When (cyclopentadienyl)trimethoxohafnium adsorbed on methylated amorphous SiO2 with 2.8 × 10¹⁴ Si-CH3/cm² and 1.4 × 10¹⁴ OH/cm² (SiOCH model) (1.45 nm² cell, gas at 10 Pa) is calculated with transition-state theory on ωB97M-V//r2SCAN+rVV10 (remark: not checked against measurements; one patch of a glass that a learned potential made; the slab may have a lower form), the log10 of the equilibrium fractional coverage by the intact molecule, ignoring reactions (250 °C) is -7.0.

When H2O adsorbed on a full inhibitor layer of ethanol (bound by EtOH → C2H5O* + ½ H2; 6.7 per nm²) on clean W(110) surface (1.48 nm² cell, gas at 10 Pa) is calculated with transition-state theory on rev-vdW-DF2//r2SCAN+rVV10 (remark: r2SCAN+rVV10 missed its lab check on layers' densities and losses; includes a rearrangement of the surface), the log10 of the equilibrium fractional coverage by the intact molecule, ignoring reactions (250 °C) is -9.4.